Simulation summary

rev-vdW-DF2//r2SCAN+rVV10 predicts that an inhibitor layer of trimethoxy(phenyl)silane (bound by SiPh(OMe)3 + H* → SiC8H11O2* + CH4O) on a-Si3N4 with 4.3 NH2/nm² and 4.3 NH/nm² (1.16 nm² periodic slab model) (remark: r2SCAN+rVV10 missed its lab check on layers' densities and losses; one patch of a glass that a learned potential made; the slab has a lower form; this layer may not form) has a reaction energy per added molecule (from 0 to 0.9 per nm²) of -0.42 eV, a reaction energy per added molecule (from 0.9 to 1.7 per nm²) of -0.29 eV and a reaction energy per added molecule (from 1.7 to 2.6 per nm²) of 0.70 eV. r2SCAN+rVV10 predicts that Gd-doped, O-deficient tetragonal Hf0.5Zr0.5O2 (P42/nmc) with Gd on 6.25% of cation sites and compensating vacancies on 1.56% of O sites (polar-phase (111) in-plane lattice, ε∥ = +1%, this phase in its lowest-energy epitaxial orientation, single quasirandom Hf15Zr15Gd2O63 supercell) (remark: not checked against measurements; the tetragonal cell is distorted, and is tetragonal only on average) has a mean optical permittivity of 4.84. HSE06 on r2SCAN geometries gives an In atom (bonded to 6 O; 3.39 Å from the defect) at interstitial H (charge -1; as a hydroxyl; nearest metals In at 2.5 Å, Zn at 2.6 Å, In at 2.6 Å, Ga at 2.8 Å and Zn at 2.8 Å) in amorphous InGaZnO4 generated with a cooling rate of 3 K/ps (remark: such values missed their lab check, which had only other elements; a learned potential made the glass; it may ionize in a larger cell; metals trap two of the electrons, and in HSE06 such forms are almost never as stable as charge +1; the sign means little, as η is near 1) a quadrupole coupling C_Q of ¹¹⁵In of -160 MHz. r2SCAN meta-GGA gives wurtzite ZnO doped with Sc (4.17% of cation sites), charge-compensated by cation vacancies (2.08% of cation sites) (zero stress, single Zn45Sc2O48 SQS, monodomain state) (remark: not checked against measurements; functionals disagree widely) a piezoelectric constant e33 of 2.14 C/m². RPBE gives Mo at the Cu(111)/β-Si3N4(0001) coincidence interface (area per solute 0.50 nm², supercell with 9:1 surface cells, rotation angle 0°, in-plane strains in Si3N4 of -0.3% and -0.3%) (remark: the same calculation in r2SCAN missed its lab check; an idealized interface, with no sites tried inside the Si3N4; the conductor would break within itself first; the fracture surfaces are metastable) a Rice-Wang change in the work of separation per solute atom (negative if embrittling) (solute on the Cu fracture surface) of 0.68 eV. CCSD(T)//ωB97X-D3(BJ) gives dissociative electron capture by gaseous IrO2Br to give IrO2⁻ and atomic bromine (remark: not checked against measurements; some of this molecule's thresholds have a large triples correction) a thermochemical threshold energy at 0 K of -0.61 eV. r2SCAN with semicore states predicts that a Zn atom (bonded to 5 O at 2.01 to 2.18 Å) in amorphous indium gallium zinc oxide with an atomic ratio of In:Ga:Zn = 1:1:2 (pristine, quenched model 3) (remark: such values missed their lab check; a learned potential made the glass) has a quadrupole coupling C_Q of ⁶⁷Zn of 16.1 MHz. ωB97M-V//ωB97X-D3(BJ) predicts that the gas-phase dissociation Al(C5Me5) → Al + C5Me5 (remark: not checked against measurements) has a bond dissociation energy at 0 K of 3.89 eV.